Compound; Symmetry; Case; Theory; Highest spin magnetic moment among all atomic sites [μB]
KNaGdTaO₅; P4/nmm; (1 0 0) surface, 11.3 Å film; r²SCAN; 6.938